First-principles data

* MnGaSn (I4mm), +1.5% isotropic strain within the (001) plane: DFT (LDA) DOS within ~0.4 eV of E_F 0.786 states/eV per atom, maximum atom-resolved spin moment 3.028 Bohr magnetons
* Sr2Co6AlGa3 (P-6m2): DFT (r2SCAN) DOS within ~0.4 eV of E_F 0.549 states/eV per atom, spin polarisation in the vicinity of the Fermi level -43.57 %, maximum zone-centre vibrational frequency of the computational cell 356.8 cm⁻¹, maximum atom-resolved spin moment 1.467 Bohr magnetons, mixing energy relative to SrCo3Ga2 and SrCo3Al2 in the P6/mmm structure 1.292 meV per atom
* Ni5PdB6 (Cm): DFT-PBEsol DOS within ~0.4 eV of E_F 0.311 states/eV per atom, arithmetic mean of the Voigt and Reuss shear moduli 74.09 GPa, Young's modulus (Voigt–Reuss–Hill average) 198.2 GPa, isotropic Poisson ratio (VRH) 0.337, longitudinal sound velocity v_l (polycrystalline) 6.500 km/s, speed of sound (shear waves, polycrystal) 3.220 km/s
* B6N5Sb (Pmm2): hybrid DFT (HSE06) DOS within ~0.4 eV of E_F 0.082 states/eV per atom
* Hf8TeSeS2 (Imm2): SG4 DOS within ~0.4 eV of E_F 0.445 states/eV per atom, mixing energy relative to Hf4SeS and Hf4TeS in the P-6m2 structure 13.89 meV per atom
* WF5 (C2/c), +2.4% (001) biaxial strain, out-of-plane dimension fixed: DFT (r2SCAN) DOS within ~0.4 eV of E_F 0.543 states/eV per atom
* BaRaPdO3 (C2/c): GAM DOS within ~0.4 eV of E_F 0.343 states/eV per atom
* LaRuCo2 (C2/m): r²SCAN+rVV10 DOS within ~0.4 eV of E_F 0.761 states/eV per atom, spin polarisation in the vicinity of the Fermi level -36.84 %, maximum atom-resolved spin moment 1.534 Bohr magnetons